First-principles data

Sr6SbP3 (space group #11) by r²SCAN+rVV10 -> rigidity modulus 19.6 GPa, tensile modulus 50.1 GPa, Poisson ratio 0.28, volumetric mass density 3.62 g/cm3, bulk modulus of elasticity 37.5 GPa, universal anisotropy index A^U 0.16
Ag2HgGeTe2Se2 (space group C2) by r²SCAN+rVV10 -> rigidity modulus 12.5 GPa, tensile modulus 33.3 GPa, Poisson ratio 0.33, volumetric mass density 6.61 g/cm3, bulk modulus of elasticity 32.1 GPa, universal anisotropy index A^U 1.1
Al(C4O4)(OH)·3H2O (space group #2) by r²SCAN+rVV10 -> rigidity modulus 12.8 GPa, tensile modulus 33.9 GPa, Poisson ratio 0.33, volumetric mass density 1.93 g/cm3, bulk modulus of elasticity 21.8 GPa, universal anisotropy index A^U 5.1
Hf3Fe2Rh (space group #123) by r2SCAN meta-GGA -> rigidity modulus 72.6 GPa, tensile modulus 190 GPa, Poisson ratio 0.31, volumetric mass density 12.9 g/cm3, bulk modulus of elasticity 167 GPa, universal anisotropy index A^U 0.07
CsMg2P3O10 (space group Pbcn) by r2SCAN meta-GGA -> rigidity modulus 22.7 GPa, tensile modulus 59.9 GPa, Poisson ratio 0.32, volumetric mass density 3.04 g/cm3, bulk modulus of elasticity 51.5 GPa, universal anisotropy index A^U 0.90
Ni3Ir (space group #59) by r2SCAN meta-GGA -> rigidity modulus 81.2 GPa, tensile modulus 219 GPa, Poisson ratio 0.35, volumetric mass density 13.2 g/cm3, bulk modulus of elasticity 246 GPa, universal anisotropy index A^U 0.54
Gd6FeBi2 (space group #189) by r²SCAN+rVV10 -> rigidity modulus 30.6 GPa, tensile modulus 78.0 GPa, Poisson ratio 0.28, volumetric mass density 9.15 g/cm3, bulk modulus of elasticity 57.7 GPa, universal anisotropy index A^U 0.11
Y2RuPt3Si4 (space group #115) by r2SCAN meta-GGA -> rigidity modulus 77.4 GPa, tensile modulus 202 GPa, Poisson ratio 0.31, volumetric mass density 9.61 g/cm3, bulk modulus of elasticity 174 GPa, universal anisotropy index A^U 0.05
Sc5HfAg4 (space group #123) by r2SCAN meta-GGA -> rigidity modulus 38.3 GPa, tensile modulus 100 GPa, Poisson ratio 0.31, volumetric mass density 6.74 g/cm3, bulk modulus of elasticity 86.2 GPa, universal anisotropy index A^U 0.42
Ca6Mg3Al (space group P21/m) by r2SCAN meta-GGA -> rigidity modulus 11.8 GPa, tensile modulus 30.4 GPa, Poisson ratio 0.29, volumetric mass density 1.76 g/cm3, bulk modulus of elasticity 23.9 GPa, universal anisotropy index A^U 2.2
NbFeSb half-Heusler by r2SCAN meta-GGA -> rigidity modulus 89.0 GPa, tensile modulus 229 GPa, Poisson ratio 0.29, volumetric mass density 8.64 g/cm3, bulk modulus of elasticity 179 GPa, universal anisotropy index A^U 0.35
Y4SiTe2Se (space group P2/m) by r²SCAN+rVV10 -> rigidity modulus 44.4 GPa, tensile modulus 110 GPa, Poisson ratio 0.24, volumetric mass density 5.58 g/cm3, bulk modulus of elasticity 70.8 GPa, universal anisotropy index A^U 1.0
MoRu7 (space group #187) by r2SCAN meta-GGA -> rigidity modulus 196 GPa, tensile modulus 490 GPa, Poisson ratio 0.25, volumetric mass density 12.1 g/cm3, bulk modulus of elasticity 329 GPa, universal anisotropy index A^U 0.02
Ba2AlSiP (space group #11) by r²SCAN+rVV10 -> rigidity modulus 16.8 GPa, tensile modulus 43.1 GPa, Poisson ratio 0.28, volumetric mass density 3.73 g/cm3, bulk modulus of elasticity 32.2 GPa, universal anisotropy index A^U 1.3
Mg4ZrAu5 (space group P4/mmm) by r2SCAN meta-GGA -> rigidity modulus 37.2 GPa, tensile modulus 99.2 GPa, Poisson ratio 0.33, volumetric mass density 10.8 g/cm3, bulk modulus of elasticity 98.8 GPa, universal anisotropy index A^U 1.7
ScHfCo2 (space group Fm-3m) by r2SCAN meta-GGA -> rigidity modulus 80.5 GPa, tensile modulus 201 GPa, Poisson ratio 0.25, volumetric mass density 9.08 g/cm3, bulk modulus of elasticity 132 GPa, universal anisotropy index A^U 0.02